| compound | space group | system | theory | density of states N(E) averaged over approximately E_F ± 0.2 eV [states/eV per atom] |
|---|---|---|---|---|
| Cu₂Pt | P3̄m1 | (112̄0) surface, thickness t = 6.7 Å | r2SCAN meta-GGA | 0.490 |